SrCu4Sb2 [R-3m, No. 166] by TM (remark: doubtful: the cell isn't fully relaxed) -> formation energy per atom -0.28 eV atom⁻¹